Crystal, Symmetry, Method, Enthalpy of formation [eV per atom]
MgPb3S2Se2, Pmm2, r²SCAN, -0.8